First-principles data

Within PBEsol, fully quasi-harmonic, ZrPtSi [F-43m, No. 216] is found to have a full-QHA α_V/3 at room temperature (PBEsol) of 6.6 ppm/K.
Within PBEsol, CrB-type HfAl [Cmcm] is found to have a full-QHA α_V/3 at room temperature (PBEsol) of 8.7 ppm/K and a degree of compensation of positive thermal expansion by NTE modes at room temperature, calculated with PBEsol of 0.0 %.
Within PBEsol, cubic ZnSe is found to have a full-QHA α_V/3 at room temperature (PBEsol) of 7.7 ppm/K and a degree of compensation of positive thermal expansion by NTE modes at room temperature, calculated with PBEsol of 21 %. In experiments on it, the linear thermal expansion coefficient is 7.1 10⁻⁶/K (sphalerite).
Na3TbTl4 [I-4m2, No. 119] was studied in PBEsol, where its full-QHA α_V/3 at room temperature (PBEsol) equals 29.2 ppm/K, its degree of compensation of positive thermal expansion by NTE modes at room temperature, calculated with PBEsol equals 0.0 % and its adiabatic temperature rise per unit pressure at room temperature (PBEsol) equals 14.1 K/GPa.
Zr3Tc3Si2B [P-62m, No. 189] was studied in PBEsol, fully quasi-harmonic, where its full-QHA α_V/3 at room temperature (PBEsol) equals 6.5 ppm/K.
ScNb4GaSi3 [P-1, No. 2] was studied in PBEsol, where its full-QHA α_V/3 at room temperature (PBEsol) equals 7.2 ppm/K and its degree of compensation of positive thermal expansion by NTE modes at room temperature, calculated with PBEsol equals 0.0 %.
Within PBEsol, NiPb [P63/mmc] is found to have a full-QHA α_V/3 at room temperature (PBEsol) of 15.8 ppm/K, a degree of compensation of positive thermal expansion by NTE modes at room temperature, calculated with PBEsol of 0.0 % and a PBEsol thermal expansion mismatch with 21 × 10⁻⁶/K (average linear coefficient at room temperature) of 6.6 ppm/K.
ScAlSi [Cmcm, No. 63] was studied in PBEsol, fully quasi-harmonic, where its full-QHA α_V/3 at room temperature (PBEsol) equals 11.7 ppm/K.
ScAl2C2 [P-3m1, No. 164] was studied in PBEsol, where its full-QHA α_V/3 at room temperature (PBEsol) equals 8.1 ppm/K and its degree of compensation of positive thermal expansion by NTE modes at room temperature, calculated with PBEsol equals 0.0 %.
V3P [Pm-3n, No. 223] was studied in PBEsol, where its full-QHA α_V/3 at room temperature (PBEsol) equals 7.6 ppm/K and its degree of compensation of positive thermal expansion by NTE modes at room temperature, calculated with PBEsol equals 0.0 %.
Within PBEsol, BaPt2Cd4 [P4_2/mnm, No. 136] is found to have a full-QHA α_V/3 at room temperature (PBEsol) of 15.4 ppm/K, a degree of compensation of positive thermal expansion by NTE modes at room temperature, calculated with PBEsol of 1 % and a PBEsol thermal expansion mismatch with 21 × 10⁻⁶/K (average linear coefficient at room temperature) of 7.0 ppm/K.
Fe4AlB4 [Immm] was studied in PBEsol, where its full-QHA α_V/3 at room temperature (PBEsol) equals 6.4 ppm/K and its PBEsol share of the thermal expansion from γ > 0 modes offset by γ < 0 modes at room temperature equals 4 %.
Within PBEsol, TaNiB2 [Pnma, No. 62] is found to have a full-QHA α_V/3 at room temperature (PBEsol) of 6.3 ppm/K and a degree of compensation of positive thermal expansion by NTE modes at room temperature, calculated with PBEsol of 0.0 %.
Within PBEsol, fully quasi-harmonic, Al2BC [R-3m, No. 166] is found to have a full-QHA α_V/3 at room temperature (PBEsol) of 17.0 ppm/K.
InGe3Si6 [I-4m2, No. 119] was studied in PBEsol, fully quasi-harmonic, where its full-QHA α_V/3 at room temperature (PBEsol) equals 3.0 ppm/K.
Ba4Ag3 [I-43d] was studied in PBEsol, where its full-QHA α_V/3 at room temperature (PBEsol) equals 26.8 ppm/K and its degree of compensation of positive thermal expansion by NTE modes at room temperature, calculated with PBEsol equals 0.0 %.
Ac4Rh3 [I-43d, No. 220] was studied in PBEsol, where its full-QHA α_V/3 at room temperature (PBEsol) equals 15.0 ppm/K and its PBEsol share of the thermal expansion from γ > 0 modes offset by γ < 0 modes at room temperature equals 0.0 %.
MoAl5 [P6_322, No. 182] was studied in PBEsol, where its full-QHA α_V/3 at room temperature (PBEsol) equals 11.2 ppm/K and its degree of compensation of positive thermal expansion by NTE modes at room temperature, calculated with PBEsol equals 0.0 %.
Within PBEsol, Zr2RuSi2 [P4/mbm, No. 127] is found to have a full-QHA α_V/3 at room temperature (PBEsol) of 7.1 ppm/K and a degree of compensation of positive thermal expansion by NTE modes at room temperature, calculated with PBEsol of 0.0 %.
Within PBEsol, ErZnGa [P6_3mc, No. 186] is found to have a full-QHA α_V/3 at room temperature (PBEsol) of 14.0 ppm/K, a degree of compensation of positive thermal expansion by NTE modes at room temperature, calculated with PBEsol of 0.0 % and a PBEsol thermal expansion mismatch with 21 × 10⁻⁶/K (average linear coefficient at room temperature) of 7.9 ppm/K.
wurtzite AlP was studied in PBEsol, fully quasi-harmonic, where its full-QHA α_V/3 at room temperature (PBEsol) equals 3.0 ppm/K. Experimentally, AlP (zinc blende, F-43m) has a linear thermal expansion coefficient of 4.5 10⁻⁶/K.
ZrTa [P4/nmm, No. 129] was studied in PBEsol, fully quasi-harmonic, where its full-QHA α_V/3 at room temperature (PBEsol) equals 6.1 ppm/K.
KTh2Te6 [Amm2, No. 38] was studied in PBEsol, fully quasi-harmonic, where its full-QHA α_V/3 at room temperature (PBEsol) equals 20.2 ppm/K.
Within PBEsol, NbZnSb [P4/nmm, No. 129] is found to have a full-QHA α_V/3 at room temperature (PBEsol) of 12.1 ppm/K and a PBEsol share of the thermal expansion from γ > 0 modes offset by γ < 0 modes at room temperature of 0.0 %.